Computed values

According to r2SCAN, an O atom (bonded to 1 In, 1 Ga and 2 Zn; 3.40 Å from the defect) at interstitial H (charge -1; as a hydroxyl; nearest metals In at 2.5 Å, In at 2.5 Å, In at 2.7 Å, Zn at 2.8 Å and Zn at 2.8 Å) in a-InGaZnO₄ cooled at a rate of 3 × 10¹² K/s (remark: not checked against measurements; a learned potential made the glass; it may ionize in a larger cell; metals trap two of the electrons, and in HSE06 such forms are almost never as stable as charge +1; includes a lasting rearrangement of the glass; without the cell's charged background, about 0.2 eV higher per unit of positive charge; with the core hole its sign may differ) has a ΔE_B(O 1s, initial state) with respect to the pristine-film O average of -0.22 eV and an initial-state oxygen 1s core-electron binding energy minus that of the same atom without the defect of -0.12 eV.